First-principles data

Formula & Symmetry & Functional & Remark & Result \\
\hline
Pd$_3$PtAg$_4$ & Immm & r2SCAN & - & E$_f$ -0.03 eV atom⁻¹ \\
La$_3$RuRh & P2$_1$/c & r2SCAN & - & d$_{NN}$(La–Ru) 2.72 Å; d$_{NN}$(La–Rh) 2.92 Å \\
CsNd(SeO$_3$)$_2$ & C2/c & HSE06 & 4f levels left out & calculated lowest direct bandgap 5.55 eV \\
Fe$_2$RhAu & I4/mmm & r2SCAN & - & μ_0M_s 1.49 T; P(E$_F$) -57 % \\
AgFeCr$_4$Se$_8$ & F$\bar{4}$3m & HSE06 & - & calculated E$_g$ 0.65 eV \\
CaLaInSn & Pmmm & r2SCAN & - & 5d orbital population per La atom (occupied states) 2.4; centroid of the occupied La 5d PDOS (E$_F$ = 0) -2.03 eV; 4f orbital population per La atom (occupied states) 0.2; centroid of the occupied La 4f PDOS (E$_F$ = 0) -1.09 eV; 5s orbital population per In atom (occupied states) 1.4; centroid of the occupied In 5s PDOS (E$_F$ = 0) -5.30 eV \\
Ho6Ni2Sn & Immm & r2SCAN & - & G-modulus 26.8 GPa; E-modulus 70.4 GPa; Poisson's coefficient ν 0.31; calculated density 9.14 g/cm³; hydrostatic bulk modulus 62.3 GPa; Ranganathan–Ostoja-Starzewski anisotropy index 0.07 \\
TiRh$_5$Ga$_4$ & P4/mmm & r2SCAN & - & reflectance (λ = 450 nm) 47 %; reflectance (λ = 550 nm) 50 %; reflectance (λ = 633 nm) 48 %; reflectance (λ = 650 nm) 48 % \\
BaAg$_3$Zn$_2$ & Cmcm & r2SCAN & - & small-sphere absorption in water over the 400–700 nm range 25 μm²/μm³; small-sphere absorption in water over the 700–1350 nm range 3.8 μm²/μm³ \\
Sn$_3$PS$_4$F$_3$ & R3 & r2SCAN & - & energy separation ΔE to the next valence band 0.11 eV \\
Rb$_4$Pu$_3$SnTe$_8$ & R$\bar{3}$m & r2SCAN+rVV10 & - & partial DOS of Pu 6d states at E$_F$ per eV and Pu atom 0.12; partial DOS of Pu 5f states at E$_F$ per eV and Pu atom 3.10; partial DOS of Sn 5s states at E$_F$ per eV and Sn atom 0.33; partial DOS of Sn 5p states at E$_F$ per eV and Sn atom 0.012; partial DOS of Te 5s states at E$_F$ per eV and Te atom 0.003; partial DOS of Te 5p states at E$_F$ per eV and Te atom 0.18 \\
tetragonal RbK2OsO4 (rubidium potassium osmium oxide) & I-4m2 & r2SCAN shifted to the HSE06 gap & - & ordinary index n$_o$ at 589 nm (E ⊥ c) 2.09; refractive index along the c axis at 589 nm 1.70 \\
Ba$_2$YTaS$_6$ & R$\bar{3}$m & r2SCAN+rVV10 & - & density-of-states mass of conduction electrons 0.37 m₀; electron effective density of states (Nc) at 300 K 5.7e+18 cm^-3; splitting between the lowest and second-lowest conduction bands 0.45 eV; hole mass 0.91 m₀; hole DOS effective mass 1.0 m₀; effective density of states in the valence band at 300 K 2.5e+19 cm^-3 \\
Ba$_2$MgZrS$_5$ & Cmc2$_1$ & r2SCAN+rVV10 shifted to the HSE06 gap & - & calculated absorption threshold measured from the band-gap energy 0.46 eV; lowest photon energy with direct absorption coefficient α$_{dir}$ ≥ 10 μm⁻¹ 3.28 eV; absorption coefficient at 589 nm from direct transitions 0.022 per μm; theoretical maximum power conversion efficiency of a 0.5 μm thick solar cell from direct absorption 11.8 % \\
C28H24CoN4O10 & P-1 & r2SCAN+rVV10 & - & stiffness coefficient c$_{11}$ 26.7 GPa; stiffness coefficient c$_{12}$ 11.1 GPa; stiffness coefficient c$_{13}$ 27.0 GPa; stiffness coefficient c$_{22}$ 27.7 GPa; stiffness coefficient c$_{23}$ 18.2 GPa; stiffness coefficient c$_{33}$ 72.3 GPa \\
Ba$_2$Sr$_3$Ga$_5$Sn & P$\bar{6}$m2 & r2SCAN & - & stiffness coefficient c$_{11}$ 67.0 GPa; stiffness coefficient c$_{12}$ 26.1 GPa; stiffness coefficient c$_{13}$ 19.3 GPa; stiffness coefficient c$_{33}$ 71.8 GPa; stiffness coefficient c$_{44}$ 27.7 GPa \\